Simulation summary

Formula; Symmetry; Functional; Ratio of bulk modulus to shear modulus; Longitudinal sound velocity v_L [km s⁻¹]; Transverse sound velocity [km s⁻¹]; Average speed of sound [km s⁻¹]; θ_D [K]; Minimum phonon thermal conductivity [W/(m·K)]
CoTi3V2(PO4)6; P1, no. 1; r2SCAN+U; 2.12; 8.16; 4.39; 4.91; 635; 1.8
SrSiO3 (strontium metasilicate); P2_12_12_1, no. 19; r2SCAN; 1.71; 5.47; 3.13; 3.48; 428; 1.1